DFT results

r²SCAN+rVV10 predicts that O₃ on unpassivated NiSi(010) in Pnma notation (short axis = b) (adsorbed as the whole molecule, 0.89 per square nanometre) (remark: the thin slab distorts; the surface is metastable, as it has a lower form; at best metastable, as a reacted form is lower in r2SCAN+rVV10) has a shortest bond length between an O atom of the adsorbate and an Si atom of the surface of 1.70 Å and a largest change in O-O bond length on adsorption of 0.210 Å.

rev-vdW-DF2 predicts that acac adsorbed on Si-terminated CoSi2(111) precovered with 4.0 Si per nm² (1.49 nm² cell, acac: acetylacetonate) (remark: the surface itself rearranges) has a closest O(ads)–Si(surf) contact of 1.78 Å, a largest C-C bond length inside the adsorbate of 1.49 Å and a d_max(C-O) within the adsorbate of 1.32 Å.

rev-vdW-DF2 gives OSiO adsorbed on Si-terminated tetragonal MoSi2(112) (remark: the surface itself rearranges) a closest O(ads)–Si(surf) contact of 1.79 Å, a closest Si(ads)–Mo(surf) contact of 2.34 Å, a shortest bond from adsorbate Si to surface Si of 2.49 Å and a d_max(O-Si) within the adsorbate of 1.66 Å.